First-principles data

ZrMoTe8 (space group P422); GGA-PBE; density of states within about 0.2 eV of the Fermi level 0.323 states/eV per atom; shear modulus (Hill average) 21.07 GPa; Young's modulus (Hill average) 52.05 GPa; elastic constant C11 76.50 GPa; elastic constant C12 13.36 GPa; elastic constant C13 11.06 GPa
GeSi5N8 (space group Pm, #6), aluminum substituting for silicon (site 4 of 5), 10% Al; GGA-PBEsol; lattice constant a 7.715 Å; lattice constant b 2.954 Å; lattice constant c 7.730 Å; mean distance from the doped site to its 4 nearest neighbours 1.823 Å; change in volume per atom 1.645 %
MgTlH3 (space group Pm-3m, #221), cadmium substituting for thallium, 1 in 8; mBJ; net spin moment of the cell 1 μB; largest spin moment on one atom 0.361 μB
Hf3TaC4 (space group R-3m), B substituting for C (next to 6 Hf), 1 in 16; GGA-PBE; density of states within about 0.4 eV of the Fermi level 0.220 states/eV per atom
vacancy-ordered double perovskite caesium hexachloromolybdate(IV), (111) surface, 6.1 Å film; GGA-PBE; mean distance to the nearest neighbour 2.673 Å; distance between the film's outermost nuclei 2.772 Å; shortest distance between two atoms 2.403 Å
TiVCN (space group R3m), neutral C vacancy, 28-atom cell, from the pure elements; GGA-PBE; defect formation energy 0.38 eV
RbFe2Bi2 (space group I4/mmm, #139); GGA-PBEsol; net moment 0.89 μB per atom
AgCu2Sn (space group P21/m), (010) surface, 4.3 Å film; PET-OMAD-S (machine-learned potential); surface energy 0.90 J/m²
LaCo2As2 (space group I4/mmm), (101) surface, 3.8 Å film; rSCAN; net moment 0.46 μB per atom
HfGeSi4N8 (space group I-4); PET-MAD-S 1.6 (machine-learned potential) (remark: doubtful: the cell is unstable against strain in DFT); bulk modulus 227 GPa
RuIr (space group P-6m2, #187); GGA-PBE; lattice constant a 2.732 Å; lattice constant c 4.359 Å; density 17.28 g/cm³; mean distance to the nearest neighbour 2.690 Å; shortest distance between two atoms 2.690 Å
ZrSe3 (space group P21/m), sheet, 1 layer; PBE+D3(BJ); ionization potential 5.20 eV